Within r2SCAN meta-GGA, a (0001)-oriented film of Mg4IrCu2 (about 14 Å thick (on the ordered crystal's own axes), with Cd for the outermost Mg) is found to have a density of states within about 0.2 eV of the Fermi level of 0.526 states/eV per atom. Within PET-OMat-S (machine-learned potential), Fe5Pt4Pd (space group P4/mmm) is found to have a formation energy of -0.20 eV per atom.